Calculated properties

compound	case	theory	remark	energy released on binding 2 free Cl atoms at constant charge +1 [eV]
V_O + 2 Cl near the a-Al2O3/a-InGaZnO4 interface	at a depth of 0.2 Å in amorphous InGaZnO4 from interface 1	HSE06	one site in one model; its depth differs with its charge; not checked against measurements	3.30